Butyltrihydroxysilane adsorbed on amorphous SiO2 with 4.1 OH per nm² (1.45 nm² cell) was studied in transition-state theory on r²SCAN+rVV10 (remark: not checked against measurements; one patch of a glass that a learned potential made; the slab has a lower form), where its Arrhenius activation energy of molecular desorption (250 °C) equals 1.28 eV, its log10 of the prefactor of molecular desorption in s⁻¹ (250 °C) equals 20.2, its log10 of the rate constant of molecular desorption in s⁻¹ (150 °C) equals 4.9, its log10 of the rate constant of molecular desorption in s⁻¹ (250 °C) equals 7.9, its log10 of the rate constant of molecular desorption in s⁻¹ (350 °C) equals 9.8 and its log10 of the rate constant of molecular desorption in s⁻¹ (450 °C) equals 11.2.